crystal; symmetry; method; result
Ag3K2P2Rb; R-3m, no. 166; r2SCAN+rVV10 shifted to the HSE06 gap; "refractive index at 589 nm (across c) 3.53; refractive index at 589 nm (along c) 2.97"
C18H16N2O2S2; P-1; r2SCAN+rVV10 shifted to the HSE06 gap; "refractive index at long wavelengths 1.88; electronic permittivity 3.53; refractive index at 589 nm 1.95; birefringence at long wavelengths 0.257; birefringence at 589 nm 0.289; Abbe number 17"
Au2Cu4Ni3; C2/m, no. 12; r²SCAN; "mean Bader charge (Ni) 0.12 e; mean Bader charge (Cu) 0.19 e; mean Bader charge (Au) -0.56 e"
Al5Au4Ca2; Fmmm, no. 69; r²SCAN; "unscreened plasma energy of free electrons 4.11 eV; least unscreened plasma energy over polarisations 3.25 eV; lowest plasmon 11.99 eV; plasmonic quality −ε1/ε2 at 633 nm 0.31; sunlight absorbed by an opaque piece 36 %; daylight through a 10 nm film 22 %"
F5GaRb2; P4/mmm, no. 123; r2SCAN shifted to the HSE06 gap; "onset of direct absorption at 1 per μm 8.36 eV; calculated onset above band gap 0.41 eV; onset of direct absorption at 10 per μm 9.15 eV; direct absorption at 589 nm 0.00 per μm; efficiency of an ideal solar cell 0.5 μm thick by direct absorption 0.0 %"
FOTl; Pnma, no. 62; r²SCAN; volume 13 Å³/atom
Fe4GaTi5; P4/mmm, no. 123; r²SCAN; volume 14 Å³/atom
Cu8Si; I4/mmm; r²SCAN; "mean Bader basin volume (Cu) 11.3 Å³; mean Bader basin volume (Si) 13.0 Å³"
Ir4Si5; P-4c2; r²SCAN; nearest neighbours (Ir–Si) 2.34 Å
AgBi2O8Te; C2/m, no. 12; r²SCAN; "wavelength (dip in reflectance) 480 nm; reflectance (dip in reflectance) 14 %"
FeMo2NaO8; C2/c, no. 15; r2SCAN+U; bulk modulus 39 GPa
GdH2; Fm-3m, no. 225; r²SCAN; "colour CIELAB (L*) 52; colour CIELAB (a*) -3; colour CIELAB (b*) -6; colour CIELAB (C*) 7"